Calculated properties

We ran r²SCAN+rVV10 on rev-vdW-DF2 geometries on an ordered monolayer of the phosphonic acid C4H11O3P (R-PO(OH)2 → RPO3* + H2, R = butyl) on clean aluminum (111) surface (4.84 molecules per nm², 1 per cell) (remark: not checked against measurements) and found that its work function of the unfunctionalized surface is 4.21 eV.
When an ordered monolayer of the phosphonic acid C18H39O3P (R-PO(OH)2 → RPO3* + H2, R = octadecyl) on clean iridium (111) surface (3.93 molecules per nm², 1 per cell) is calculated with optB88-vdW on rev-vdW-DF2 geometries (remark: not checked against measurements; noisy by about 0.05 eV), the work function of the unfunctionalized surface is 5.77 eV.